melt-quenched amorphous InGaZnO4 (quench rate 270 K/ps), In atom (bonded to 5 O at 2.04 to 2.22 Å), defect-free, quenched sample 1
functional: r²SCAN with semicore states
remark: such values missed their lab check, which had only other elements; a learned potential made the glass
nuclear quadrupole interaction constant C_Q(¹¹⁵In): -239 MHz